| compound | symmetry | case | method | direction-averaged surface stress (tensile positive) [N/m] |
|---|---|---|---|---|
| ZrSi2 | Fddd | (010) surface, ending in Si over Zr | DFT-r2SCAN | 1.7 |